Simulation summary

SiBr4 adsorbed on bare Si(100), with buckled dimers (p(2×2)), coverage 0.85 per nm², reacted: split into SiBr3 (on Si) and Br (on Si), 1 Br-Si bond opened by ωB97M-V//r2SCAN+rVV10 (remark: the same calculation in r2SCAN+rVV10 missed its lab check; other products may be lower) → adsorption energy of the reacted state relative to the gas-phase molecule (negative if exothermic) -3.09 eV
Sn(NMe2)4 adsorbed on bare AlN(10-10), coverage 0.59 per nm², reacted: split into SnC4H12N2 (on Al and N), C2H6N (on Al and N) and C2H6N (on Al), 2 Sn-N and 1 C-H bonds opened and 1 N-H bond formed by rev-vdW-DF2//r2SCAN+rVV10 (remark: not checked against measurements; other products may be lower) → adsorption energy of the reacted state relative to the gas-phase molecule (negative if exothermic) -6.11 eV
MoOCl4 on an a-SiO2 slab with a surface density of 4.1 F per nm², coverage 0.69 per nm², reacted: split into MoOCl3 (on O) and Cl (on Si), 1 Mo-Cl bond opened by ωB97M-V//r2SCAN+rVV10 (remark: not checked against measurements; one small patch, and a learned potential made the glass; the surface is metastable, as it has a lower form; other products may be lower) → adsorption energy of the reacted state relative to the gas-phase molecule (negative if exothermic) -1.03 eV
BCl3 adsorbate on the clean (111) surface of iridium, coverage 0.98 per nm², reacted: split into BCl2 (on Ir) and Cl (on Ir), 1 B-Cl bond opened by r2SCAN+rVV10 (remark: this method missed its lab check; other products may be lower) → adsorption energy of the reacted state relative to the gas-phase molecule (negative if exothermic) -1.71 eV
SiCl4 adsorbed on bare monoclinic HfO2(-111), coverage 0.76 per nm², reacted: split into SiCl3 (on Hf and O) and Cl (on Hf), 1 Si-Cl bond opened by rev-vdW-DF2//r2SCAN+rVV10 (remark: not checked against measurements; other products may be lower) → adsorption energy of the reacted state relative to the gas-phase molecule (negative if exothermic) -2.49 eV
O3 adsorbate on the clean (111) surface of rhodium, coverage 1.01 per nm², reacted: split into O (on Rh) and O2 (on Rh), 1 O-O bond opened by r2SCAN+rVV10 (remark: this method missed its lab check; other products may be lower) → adsorption energy of the reacted state relative to the gas-phase molecule (negative if exothermic) -5.74 eV
SiMe3Cl adsorbed on bare rutile TiO2(110), coverage 0.87 per nm², reacted: split into SiC3H9 (on O) and Cl (on Ti), 1 Si-Cl bond opened by HSE06-D3//r2SCAN+rVV10 (remark: not checked against measurements; depends on the slab's thickness; other products may be lower) → adsorption energy of the reacted state relative to the gas-phase molecule (negative if exothermic) -1.97 eV
H2S adsorbate on the clean (10-10) surface of ruthenium, coverage 1.09 per nm², reacted: split into S (on Ru) and 2 × H (on Ru), 2 S-H bonds opened by RPBE (remark: the same calculation in r2SCAN+rVV10 missed its lab check; other products may be lower) → adsorption energy of the reacted state relative to the gas-phase molecule (negative if exothermic) -3.15 eV